Calculated properties

Crystal  Symmetry  System  Functional  Result
Co₂Pt₃Ni  P-3m1  (0001) surface, 6.4 Å thick film  PBEsol+SOC  maximum atom-resolved spin moment 1.994 μB; magnitude of the largest atomic orbital magnetic moment 0.099 μB
Ca2MnBr6  C2/m  -  HSE12s  maximum atom-resolved spin moment 4.718 μB